First-principles data

According to RPBE//rev-vdW-DF2, Ru(hfac)2(CO)2 adsorbed on Ru(0001) precovered with 0.6 hfac per nm² (1.59 nm² cell, hfac: hexafluoroacetylacetonate) (remark: the same calculation in rev-vdW-DF2 missed its lab check on clean surfaces; an adsorbed state may be short-lived) has an adsorption energy (negative if bound) of 1.64 eV and a change in adsorption energy from the clean surface (positive if weaker) of 0.60 eV.
At the rev-vdW-DF2 level, HI adsorbed on Ir(111) already carrying 2.9 CH2CHCH2 adsorbates per square nanometre (in-plane cell area 1.03 nm²) (remark: this method missed its lab check on clean surfaces; an adsorbed state may be short-lived) shows an adsorption energy (negative if bound) of -0.66 eV and a change in adsorption energy from the clean surface (positive if weaker) of 0.05 eV.
At the rev-vdW-DF2//r2SCAN+rVV10 level, SiHCl3 adsorbed on GaN(0001), with NH2 on three in four of the top Ga atoms and NH3 on the rest (coverage 0.95 per nm², intact) (remark: not checked against measurements; the slab has an unscreened polarization field) shows an adsorption energy (negative if bound) of -0.33 eV.
At the r2SCAN+rVV10 level, trisilylamine adsorbed on amorphous HfO2 with 6.7 F per nm² (associative (non-dissociative) adsorption at 0.84 nm⁻²) (remark: not checked against measurements; one small patch, and a learned potential made the glass; the surface is metastable, as it has a lower form) shows an adsorption energy (negative if bound) of -1.08 eV.
At the RPBE//rev-vdW-DF2 level, H-precovered Mo(321) (10.8 H per nm²) with adsorbed Mo(CO)6 (in-plane cell area 1.67 nm²) (remark: the same calculation in rev-vdW-DF2 missed its lab check on clean surfaces; it may split as it lands) shows an adsorption energy (negative if bound) of -0.46 eV.
According to rev-vdW-DF2, SiH3CH3 adsorbed on Si-terminated C54-TiSi2(111) precovered with 17.6 Ti per nm² (1.36 nm² cell) (remark: this method missed its lab check on clean surfaces; the program warned about an electronic state; an adsorbed state may be short-lived; it may split as it lands) has an adsorption energy (negative if bound) of -2.21 eV.
According to RPBE//rev-vdW-DF2, CH4(ads) on (Al,Rh)-terminated RhAl(110) with CH3(ads) already present at 7.9 nm⁻² (in-plane cell area 1.01 nm²) (remark: the same calculation in rev-vdW-DF2 missed its lab check on clean surfaces) has an adsorption energy (negative if bound) of 0.05 eV and a change in adsorption energy from the clean surface (positive if weaker) of -0.02 eV.
According to r2SCAN+rVV10//rev-vdW-DF2, MoCl5 on Si-terminated tetragonal MoSi2(112) with 4.8 preadsorbed Cl atoms per nm² (in-plane cell area 1.24 nm²) (remark: the same calculation in rev-vdW-DF2 missed its lab check on clean surfaces; the surface itself rearranges; the layer rearranges into a higher form than its reference, and a lower one may exist; it may split as it lands) has an adsorption energy (negative if bound) of -1.60 eV.
According to RPBE//rev-vdW-DF2, SiH2Cl2 adsorbed on Ru/Si-terminated CsCl-type RuSi(110) precovered with 6.2 CO per nm² (in-plane cell area 0.97 nm²) (remark: the same calculation in rev-vdW-DF2 missed its lab check on clean surfaces) has an adsorption energy (negative if bound) of 0.30 eV.
At the rev-vdW-DF2//r2SCAN+rVV10 level, Ta(NMe2)5 adsorbed on fluorinated anatase TiO2(101), with 5.2 terminal F and 5.2 bridging F per nm² (associative (non-dissociative) adsorption at 0.86 nm⁻²) (remark: not checked against measurements; the gap nearly closes, so it's sensitive to the cell and method) shows an adsorption energy (negative if bound) of -1.44 eV.
At the optB88-vdW//rev-vdW-DF2 level, SiH3Cl/Si-terminated NiSi2(111) with an Ni precoverage of 15.6 nm⁻² (in-plane cell area 1.15 nm²) (remark: the same calculation in rev-vdW-DF2 missed its lab check on clean surfaces) shows an adsorption energy (negative if bound) of -1.60 eV.
At the r2SCAN+rVV10//rev-vdW-DF2 level, HCN/Si-terminated NbSi2(10-12) with an Cl precoverage of 3.9 nm⁻² (in-plane cell area 1.53 nm²) (remark: the same calculation in rev-vdW-DF2 missed its lab check on clean surfaces) shows an adsorption energy (negative if bound) of -2.24 eV and a change in adsorption energy from the clean surface (positive if weaker) of 0.06 eV.